DFT results

## antifluorite Li2Te
PBE results
static dielectric constant κ: 9

## Mg1 Te3 Zn2 (Imm2)
PBEsol results
static dielectric constant κ: 10

## hexagonal La2O2S
PBE results
static dielectric constant κ: 18

## ordered Ga0.25Al0.75P0.5As0.5 (Pm), -1% (001) biaxial strain
PBE results
static dielectric constant κ: 12

## defect chalcopyrite HgAl2Se4, -1.5% (110) biaxial strain
PBEsol results
static dielectric constant κ: 11

## Sc5AlN6 (P31m), on the lattice of Ga5AlN6
PBE results
static dielectric constant κ: 11

## defect chalcopyrite CdAl2Se4, +2.4% biaxial (001) strain at constant perpendicular cell length
PBEsol results
static dielectric constant κ: 9

## 1T-HfS2 (P-3m1)
r2SCAN+D3(BJ)-ATM results
static dielectric constant κ: 25
experiment: static permittivity = 23.1 (CdI2 type, in the basal plane, 298 K, from oscillator fit to reflectance, infrared reflectance)